Simulation summary

Sn5Pb3Si2 (Cm), on the lattice of Sn5Ge3Si2 by optB86b-vdW -> density of states within about 0.2 eV of the Fermi level 0.085 states/eV per atom
TaPt2 (Cmcm, no. 63), ε_[100] = -0.75%, uniaxial by optB88-vdW -> density of states within about 0.2 eV of the Fermi level 0.424 states/eV per atom, energy relative to the unstrained cell 2.163 meV/atom, uniaxial stress, positive in tension -2.918 GPa
Mo2IrRh (P4/mmm, no. 123) by optB88-vdW -> density of states within about 0.2 eV of the Fermi level 0.566 states/eV per atom, mean Fermi velocity 6.581 10⁵ m/s
TiBiTe2 (P-6m2, no. 187) by GGA-PBEsol -> density of states within about 0.2 eV of the Fermi level 0.700 states/eV per atom, mean Fermi velocity 3.912 10⁵ m/s, spin polarisation near the Fermi level 1.29 %, shear modulus (Hill average) 18.02 GPa, Young's modulus (Hill average) 48.71 GPa, elastic constant C11 90.20 GPa
SrVNiAs2 (I-4m2, no. 119) by PBEsol+SOC -> density of states within about 0.2 eV of the Fermi level 0.497 states/eV per atom, largest spin moment on one atom 1.081 μB, largest orbital moment on one atom, in size 0.008 μB
Ta4GeSi (I422, no. 97) by GGA-PBEsol -> density of states within about 0.2 eV of the Fermi level 0.568 states/eV per atom, shear modulus (Hill average) 107.0 GPa, Young's modulus (Hill average) 276.6 GPa, elastic constant C11 334.2 GPa, elastic constant C12 176.8 GPa, elastic constant C13 163.2 GPa
GeSi5C2 (Pmm2, no. 25) by r2SCAN+SOC (remark: doubtful: the average over energy may be far from the value at the Fermi level itself, and can even change the other way) -> density of states within about 0.2 eV of the Fermi level 0.044 states/eV per atom
Y2LaCu (P4mm) by GGA-PBEsol -> density of states within about 0.2 eV of the Fermi level 1.458 states/eV per atom, mean Fermi velocity 2.693 10⁵ m/s, shear modulus (Hill average) 21.56 GPa, Young's modulus (Hill average) 56.01 GPa, elastic constant C11 77.58 GPa, elastic constant C12 29.13 GPa
ZnAu2Al (P4/mmm, no. 123), keeping the MgAu2Al lattice by HSE06 -> density of states within about 0.2 eV of the Fermi level 0.213 states/eV per atom, mean Fermi velocity 12.54 10⁵ m/s
SrMg4Sc (F-43m) by BEEF-vdW -> density of states within about 0.2 eV of the Fermi level 0.863 states/eV per atom, shear modulus (Hill average) 19.01 GPa, Young's modulus (Hill average) 48.00 GPa, elastic constant C11 50.63 GPa, elastic constant C12 25.18 GPa, elastic constant C44 24.89 GPa
Zr3AuZn2 (P4/mmm, no. 123) by HISS -> density of states within about 0.2 eV of the Fermi level 0.469 states/eV per atom
Cu4MnSe4 (I-42m, no. 121) by HSE06 -> density of states within about 0.2 eV of the Fermi level 0.328 states/eV per atom, spin polarisation near the Fermi level 72.07 %, largest spin moment on one atom 4.165 μB
WPt3 (Pm-3m, no. 221) by r2SCAN+SOC -> density of states within about 0.2 eV of the Fermi level 1.335 states/eV per atom
Ir3Zn (P-6m2), on the lattice of Co3Zn by MVS -> density of states within about 0.2 eV of the Fermi level 0.610 states/eV per atom, mean Fermi velocity 5.426 10⁵ m/s
CuInSb (P3m1, no. 156), keeping the AuInSb lattice by OFR2 (remark: doubtful: it relaxed to a cell whose proportions differ from the given one's by over 8%) -> density of states within about 0.2 eV of the Fermi level 0.512 states/eV per atom, mean Fermi velocity 8.544 10⁵ m/s
ZrRh (Pnma), on the lattice of ZrAl by r2SCAN+SOC -> density of states within about 0.2 eV of the Fermi level 0.625 states/eV per atom
NbVRu (I4mm) by HSE06 -> density of states within about 0.2 eV of the Fermi level 0.573 states/eV per atom, mean Fermi velocity 4.934 10⁵ m/s
half-Heusler CoNbSb (F-43m) by r²SCAN (remark: doubtful: the cells may be in different spin or electronic states, so their differences needn't come from the stated change) -> density of states within about 0.2 eV of the Fermi level 1.430 states/eV per atom, mean Fermi velocity 2.243 10⁵ m/s, Drude plasma energy (mean over directions) 3.887 eV, resistivity times mean free path, ρλ (mean over directions) 9.726 10⁻¹⁶ Ω m²
dihafnium nitride (Pnnm, no. 58) by HSE06 -> density of states within about 0.2 eV of the Fermi level 0.304 states/eV per atom
Ba2MgAu (P4/mmm, no. 123) by GGA-PBEsol -> density of states within about 0.2 eV of the Fermi level 0.962 states/eV per atom, mean Fermi velocity 4.175 10⁵ m/s, shear modulus (Hill average) 13.09 GPa, Young's modulus (Hill average) 33.48 GPa, elastic constant C11 44.04 GPa, elastic constant C12 17.71 GPa
RbSrMg4 (F-43m, no. 216), keeping the BaSrMg4 lattice by r2SCAN+D3(BJ) (remark: doubtful) -> density of states within about 0.2 eV of the Fermi level 0.766 states/eV per atom
TiAu4 (I4/mmm, no. 139) by WC -> density of states within about 0.2 eV of the Fermi level 0.503 states/eV per atom
AuAg4In3 (P-6m2, no. 187) by r²SCAN (remark: doubtful) -> density of states within about 0.2 eV of the Fermi level 0.345 states/eV per atom
Mo7Ge (Pm-3, no. 200) by HSE06 -> density of states within about 0.2 eV of the Fermi level 0.525 states/eV per atom
MgYScPt2 (I-4m2, no. 119) by r²SCAN -> density of states within about 0.2 eV of the Fermi level 0.670 states/eV per atom
Zr4AuSnC2 (P-6m2, no. 187) by GGA-PBEsol (remark: doubtful: the average over energy may be far from the value at the Fermi level itself, and can even change the other way) -> density of states within about 0.2 eV of the Fermi level 0.597 states/eV per atom
LaZnSi (I4_1md, no. 109) by optB88-vdW -> density of states within about 0.2 eV of the Fermi level 0.742 states/eV per atom
TiHfNbC3 (Imm2, no. 44) by vdW-DF-C09 -> density of states within about 0.2 eV of the Fermi level 0.280 states/eV per atom
Hf2MoSiC4 (P3m1) by r²SCAN -> density of states within about 0.2 eV of the Fermi level 0.273 states/eV per atom
FeN4 (P-1), -1% biaxial strain in the (001) plane by GGA-PBEsol -> density of states within about 0.2 eV of the Fermi level 0.330 states/eV per atom, spin polarisation near the Fermi level -45.36 %, largest spin moment on one atom 0.122 μB, energy relative to the unstrained cell 3.027 meV/atom, mean in-plane stress, positive in tension -6.789 GPa
La4Hg3Zn (P4/mmm, no. 123), at 8 GPa by HSE06 -> density of states within about 0.2 eV of the Fermi level 0.760 states/eV per atom
Cd2SSe (I4_1/amd, no. 141), +1.5% (001) biaxial strain, out-of-plane dimension fixed by LDA -> density of states within about 0.2 eV of the Fermi level 0.284 states/eV per atom, energy relative to the unstrained cell 5.222 meV/atom, mean in-plane stress, positive in tension 2.587 GPa